We ran r2SCAN+rVV10 on Cs3Tm3PaS8 (R-3m) and found that its electron density-of-states effective mass is 0.57 mₑ, its Nc at 300 K is 1.1e+19 cm^-3, its energy separation to the next conduction band of the same spin is 0.29 eV, its valence band DOS mass is 15 mₑ, its effective density of states in the valence band at 300 K is 1.5e+21 cm^-3 and its VB1–VB2 splitting in the spin channel of the VBM is 2.19 eV.
When inverse spinel Al2NiO4 (Imma, orthorhombic) is calculated with r2SCAN+U, the electron density-of-states effective mass is 6.4 mₑ, the Nc at 300 K is 4.1e+20 cm^-3, the energy separation to the next conduction band of the same spin is 0.00 eV, the hole effective mass mp* is 2.3 mₑ, the valence band DOS mass is 5.0 mₑ and the effective density of states in the valence band at 300 K is 2.8e+20 cm^-3.
We ran r2SCAN+rVV10 on CsHgRuBr6 (C2) and found that its electron density-of-states effective mass is 10 mₑ, its Nc at 300 K is 8.3e+20 cm^-3, its energy separation to the next conduction band of the same spin is 1.31 eV, its spin splitting between the conduction band edges is 1.26 eV, its hole effective mass mp* is 5.4 mₑ and its valence band DOS mass is 4.0 mₑ.
We ran r2SCAN+rVV10 on TbPm2K3S6 (C2/m, monoclinic) and found that its electron density-of-states effective mass is 1.4 mₑ, its Nc at 300 K is 4.1e+19 cm^-3, its energy difference between the first and second conduction bands is 0.46 eV, its hole effective mass mp* is 0.92 mₑ, its valence band DOS mass is 1.7 mₑ and its effective density of states in the valence band at 300 K is 5.5e+19 cm^-3.
We ran r²SCAN on CsIF4 (I4/mcm, tetragonal) and found that its electron density-of-states effective mass is 1.1 mₑ, its Nc at 300 K is 2.8e+19 cm^-3, its energy difference between the first and second conduction bands is 0.46 eV, its hole effective mass mp* is 47 mₑ, its valence band DOS mass is 26 mₑ and its effective density of states in the valence band at 300 K is 3.3e+21 cm^-3.
When CdKRb3Cl6 (R-3c, rhombohedral) is calculated with r2SCAN+rVV10, the electron density-of-states effective mass is 0.51 mₑ, the Nc at 300 K is 9.2e+18 cm^-3, the energy difference between the first and second conduction bands is 0.71 eV, the hole effective mass mp* is 7.0 mₑ, the valence band DOS mass is 11 mₑ and the effective density of states in the valence band at 300 K is 9.5e+20 cm^-3.
When SnAlCaH (P3m1, trigonal) is calculated with r²SCAN, the electron density-of-states effective mass is 1.8 mₑ, the Nc at 300 K is 6e+19 cm^-3, the energy difference between the first and second conduction bands is 0.91 eV, the hole effective mass mp* is 0.23 mₑ, the valence band DOS mass is 0.44 mₑ and the effective density of states in the valence band at 300 K is 7.2e+18 cm^-3.
We ran r2SCAN+rVV10 on C7H9ClO3 (P21) and found that its electron density-of-states effective mass is 13 mₑ, its Nc at 300 K is 1.2e+21 cm^-3, its energy difference between the first and second conduction bands is 0.00 eV, its hole effective mass mp* is 36 mₑ, its valence band DOS mass is 14 mₑ and its effective density of states in the valence band at 300 K is 1.3e+21 cm^-3.
When Ba3PuZr2O9 (P-3m1) is calculated with r²SCAN, the electron density-of-states effective mass is 16 mₑ, the Nc at 300 K is 1.7e+21 cm^-3, the energy separation to the next conduction band of the same spin is 0.45 eV, the valence band DOS mass is 16 mₑ, the effective density of states in the valence band at 300 K is 1.6e+21 cm^-3 and the VB1–VB2 splitting in the spin channel of the VBM is 0.12 eV.
When MnGe2F6 (C2/c, monoclinic) is calculated with r2SCAN+U, the electron density-of-states effective mass is 0.92 mₑ, the Nc at 300 K is 2.2e+19 cm^-3, the energy separation to the next conduction band of the same spin is 0.45 eV, the spin splitting between the conduction band edges is 0.19 eV, the hole effective mass mp* is 4.0 mₑ and the valence band DOS mass is 5.3 mₑ.
We ran r²SCAN on β-Zn2V2O7 (C2/m) and found that its electron density-of-states effective mass is 2.3 mₑ, its Nc at 300 K is 8.8e+19 cm^-3, its energy difference between the first and second conduction bands is 0.16 eV, its hole effective mass mp* is 2.1 mₑ, its valence band DOS mass is 3.0 mₑ and its effective density of states in the valence band at 300 K is 1.3e+20 cm^-3.
We ran r²SCAN on TlCs2F5 (C2/m, monoclinic) and found that its electron density-of-states effective mass is 0.85 mₑ, its Nc at 300 K is 2e+19 cm^-3, its energy difference between the first and second conduction bands is 1.53 eV, its hole effective mass mp* is 41 mₑ, its valence band DOS mass is 24 mₑ and its effective density of states in the valence band at 300 K is 2.9e+21 cm^-3.
We ran r²SCAN on BeTlCsF4 (P21/m, monoclinic) and found that its electron density-of-states effective mass is 1.4 mₑ, its Nc at 300 K is 4.4e+19 cm^-3, its energy difference between the first and second conduction bands is 0.42 eV, its hole effective mass mp* is 2.7 mₑ, its valence band DOS mass is 7.3 mₑ and its effective density of states in the valence band at 300 K is 5e+20 cm^-3.
When SmPrCs2S4 (P2/m, monoclinic) is calculated with r2SCAN+rVV10, the electron density-of-states effective mass is 1.2 mₑ, the Nc at 300 K is 3.2e+19 cm^-3, the energy difference between the first and second conduction bands is 0.00 eV, the hole effective mass mp* is 1.0 mₑ, the valence band DOS mass is 1.9 mₑ and the effective density of states in the valence band at 300 K is 6.7e+19 cm^-3.
When K5TlCO3Se3 (P-1, triclinic) is calculated with r²SCAN, the electron density-of-states effective mass is 0.71 mₑ, the Nc at 300 K is 1.5e+19 cm^-3, the energy difference between the first and second conduction bands is 0.36 eV, the hole effective mass mp* is 4.0 mₑ, the valence band DOS mass is 4.9 mₑ and the effective density of states in the valence band at 300 K is 2.7e+20 cm^-3.
When CrLiO2 (Fd-3m, cubic) is calculated with r2SCAN+U, the electron density-of-states effective mass is 8.5 mₑ, the Nc at 300 K is 6.2e+20 cm^-3, the energy separation to the next conduction band of the same spin is 0.00 eV, the hole effective mass mp* is 3.8 mₑ, the valence band DOS mass is 3.9 mₑ and the effective density of states in the valence band at 300 K is 2e+20 cm^-3.
When VMnKTe3 (P21/m, monoclinic) is calculated with r2SCAN+rVV10, the electron density-of-states effective mass is 10 mₑ, the Nc at 300 K is 7.9e+20 cm^-3, the energy separation to the next conduction band of the same spin is 0.00 eV, the hole effective mass mp* is 0.64 mₑ, the valence band DOS mass is 2.3 mₑ and the effective density of states in the valence band at 300 K is 8.9e+19 cm^-3.
When URb2As2S6 (C2/m, monoclinic) is calculated with r2SCAN+rVV10, the electron density-of-states effective mass is 25 mₑ, the Nc at 300 K is 3.1e+21 cm^-3, the energy difference between the first and second conduction bands is 0.00 eV, the hole effective mass mp* is 1.8 mₑ, the valence band DOS mass is 3.1 mₑ and the effective density of states in the valence band at 300 K is 1.4e+20 cm^-3.
We ran r2SCAN+U on CeLiFr2I6 (Fm-3m, cubic) and found that its electron density-of-states effective mass is 16 mₑ, its Nc at 300 K is 1.6e+21 cm^-3, its energy separation to the next conduction band of the same spin is 0.00 eV, its spin splitting between the conduction band edges is 0.91 eV, its valence band DOS mass is 19 mₑ and its effective density of states in the valence band at 300 K is 2.1e+21 cm^-3.
When EuGa2Se4O12 (P2/m, monoclinic) is calculated with r²SCAN, the electron density-of-states effective mass is 0.43 mₑ, the Nc at 300 K is 7e+18 cm^-3, the energy separation to the next conduction band of the same spin is 0.43 eV, the spin splitting between the conduction band edges is 0.09 eV, the hole effective mass mp* is 40 mₑ and the valence band DOS mass is 14 mₑ.
When MoSeI (F-43m) is calculated with r²SCAN, the electron density-of-states effective mass is 1.6 mₑ, the Nc at 300 K is 5.2e+19 cm^-3, the energy difference between the first and second conduction bands is 0.52 eV, the hole effective mass mp* is 13 mₑ, the valence band DOS mass is 18 mₑ and the effective density of states in the valence band at 300 K is 2e+21 cm^-3.
We ran r2SCAN+rVV10 on Cs5IF4 (C2/m) and found that its electron density-of-states effective mass is 0.46 mₑ, its Nc at 300 K is 7.8e+18 cm^-3, its energy difference between the first and second conduction bands is 1.11 eV, its hole effective mass mp* is 1.4 mₑ, its valence band DOS mass is 5.9 mₑ and its effective density of states in the valence band at 300 K is 3.6e+20 cm^-3.
When CH4N6 (P21/c) is calculated with r2SCAN+rVV10, the electron density-of-states effective mass is 9.9 mₑ, the Nc at 300 K is 7.8e+20 cm^-3, the energy difference between the first and second conduction bands is 0.00 eV, the hole effective mass mp* is 13 mₑ, the valence band DOS mass is 18 mₑ and the effective density of states in the valence band at 300 K is 1.9e+21 cm^-3.
We ran r²SCAN on Mg3B7O13S (I-4c2, tetragonal) and found that its electron density-of-states effective mass is 5.1 mₑ, its Nc at 300 K is 2.9e+20 cm^-3, its energy separation to the next conduction band of the same spin is 0.00 eV, its hole effective mass mp* is 7.8 mₑ, its valence band DOS mass is 6.5 mₑ and its effective density of states in the valence band at 300 K is 4.2e+20 cm^-3.
We ran r²SCAN on NpHgPb2O6 (R3, rhombohedral) and found that its electron density-of-states effective mass is 1.5 mₑ, its Nc at 300 K is 4.6e+19 cm^-3, its energy separation to the next conduction band of the same spin is 0.41 eV, its valence band DOS mass is 23 mₑ, its effective density of states in the valence band at 300 K is 2.8e+21 cm^-3 and its VB1–VB2 splitting in the spin channel of the VBM is 0.25 eV.
When C10H8N2O4 (P21, monoclinic) is calculated with r2SCAN+rVV10, the electron density-of-states effective mass is 11 mₑ, the Nc at 300 K is 9.3e+20 cm^-3, the energy difference between the first and second conduction bands is 0.00 eV, the hole effective mass mp* is 12 mₑ, the valence band DOS mass is 10 mₑ and the effective density of states in the valence band at 300 K is 8.5e+20 cm^-3.
When C6H4N4S (Pbcn) is calculated with r2SCAN+rVV10, the electron density-of-states effective mass is 4.2 mₑ, the Nc at 300 K is 2.2e+20 cm^-3, the energy difference between the first and second conduction bands is 0.00 eV, the hole effective mass mp* is 3.5 mₑ, the valence band DOS mass is 5.8 mₑ and the effective density of states in the valence band at 300 K is 3.5e+20 cm^-3.
We ran r²SCAN on Ca2SiS4 (P21/m, monoclinic) and found that its electron density-of-states effective mass is 0.67 mₑ, its Nc at 300 K is 1.4e+19 cm^-3, its energy difference between the first and second conduction bands is 0.55 eV, its hole effective mass mp* is 0.99 mₑ, its valence band DOS mass is 1.3 mₑ and its effective density of states in the valence band at 300 K is 3.8e+19 cm^-3.
When Cd2HgMgSe4 (I-42m, tetragonal) is calculated with r2SCAN+rVV10, the electron density-of-states effective mass is 0.12 mₑ, the Nc at 300 K is 1e+18 cm^-3, the energy difference between the first and second conduction bands is 2.31 eV, the hole effective mass mp* is 0.86 mₑ, the valence band DOS mass is 1.9 mₑ and the effective density of states in the valence band at 300 K is 6.5e+19 cm^-3.
We ran r²SCAN on NdGeBO5 (P21/c, monoclinic) and found that its electron density-of-states effective mass is 0.53 mₑ, its Nc at 300 K is 9.6e+18 cm^-3, its energy difference between the first and second conduction bands is 0.58 eV, its hole effective mass mp* is 7.8 mₑ, its valence band DOS mass is 10 mₑ and its effective density of states in the valence band at 300 K is 8e+20 cm^-3.
We ran r²SCAN on NaYbC2O6 (Pmc21, orthorhombic) and found that its electron density-of-states effective mass is 15 mₑ, its Nc at 300 K is 1.5e+21 cm^-3, its energy separation to the next conduction band of the same spin is 0.00 eV, its hole effective mass mp* is 3.9 mₑ, its valence band DOS mass is 6.9 mₑ and its effective density of states in the valence band at 300 K is 4.6e+20 cm^-3.
We ran r2SCAN+U on RhCrLi4O6 (P1, triclinic) and found that its electron density-of-states effective mass is 9.4 mₑ, its Nc at 300 K is 7.2e+20 cm^-3, its energy separation to the next conduction band of the same spin is 0.05 eV, its hole effective mass mp* is 5.7 mₑ, its valence band DOS mass is 6.0 mₑ and its effective density of states in the valence band at 300 K is 3.7e+20 cm^-3.